Within PET-OMAD-S (machine-learned potential), BaSrHg4 in F-43m is found to have a cell volume per atom of 27.6 A^3/atom.